GaLiO8V4 (I-4) by r2SCAN+U => electron effective mass m_n* (density of states) 15 m0, effective density of states in the conduction band at 300 K 1.5e+21 cm^-3, energy distance to the next-lowest conduction band with the same spin orientation 0.00 eV, hole eff. mass 5.2 m0, hole DOS effective mass 6.6 m0, effective valence band density of states (300 K) 4.2e+20 cm^-3
C3H10CuO8 (P-1) by r2SCAN+rVV10 => electron effective mass m_n* (density of states) 14 m0, effective density of states in the conduction band at 300 K 1.3e+21 cm^-3, energy distance to the next-lowest conduction band with the same spin orientation 0.39 eV, opposite-spin CB edge relative to the overall CB minimum 2.96 eV, hole eff. mass 19 m0, hole DOS effective mass 7.5 m0
LiPbPO4 (Pna21) by DFT-r2SCAN => electron effective mass m_n* (density of states) 1.8 m0, effective density of states in the conduction band at 300 K 6.2e+19 cm^-3, energy offset of the second conduction band from the first 0.00 eV, hole eff. mass 5.1 m0, hole DOS effective mass 6.1 m0, effective valence band density of states (300 K) 3.8e+20 cm^-3
Cs2PrSmSe4 (P2/m) by r2SCAN+rVV10 => electron effective mass m_n* (density of states) 1.1 m0, effective density of states in the conduction band at 300 K 2.8e+19 cm^-3, energy offset of the second conduction band from the first 0.01 eV, hole eff. mass 0.77 m0, hole DOS effective mass 1.5 m0, effective valence band density of states (300 K) 4.5e+19 cm^-3